DFT results

| Compound | Space group | Functional | Result |
|---|---|---|---|
| Nb₂Te | P4/nmm, tetragonal | r²SCAN+D4 | interlayer sliding barrier 4.97 meV Å⁻²; sliding energy barrier (higher value if there are two interlayer gaps) 4.97 meV Å⁻² |
| Bi₂GeSe₄ | R3m, rhombohedral | r²SCAN+D4 | interlayer sliding barrier 2.57 meV Å⁻²; sliding energy barrier (higher value if there are two interlayer gaps) 2.57 meV Å⁻² |
| LaHCl₂ | P6₃/mmc, hexagonal | r²SCAN+rVV10 | interlayer sliding barrier 1.34 meV Å⁻²; sliding energy barrier (higher value if there are two interlayer gaps) 1.34 meV Å⁻² |
| Ca₂TiN₂ | P3̄m1, trigonal | r²SCAN+rVV10 | interlayer sliding barrier 1.18 meV Å⁻²; sliding energy barrier (higher value if there are two interlayer gaps) 1.18 meV Å⁻² |
| SiTe | Cmc2₁, orthorhombic | r²SCAN+rVV10 | interlayer sliding barrier 6.27 meV Å⁻²; sliding energy barrier (higher value if there are two interlayer gaps) 6.27 meV Å⁻² |
| TaSe5 | Cmcm | r²SCAN+rVV10 | interlayer sliding barrier 4.18 meV Å⁻²; sliding energy barrier (higher value if there are two interlayer gaps) 4.18 meV Å⁻² |
| InAsTe₃ | Cmc2₁, orthorhombic | r²SCAN+rVV10 | interlayer sliding barrier 2.37 meV Å⁻² |
| Bi2AsSe2 | C2/m | r²SCAN+D4 | interlayer sliding barrier 5.96 meV Å⁻² |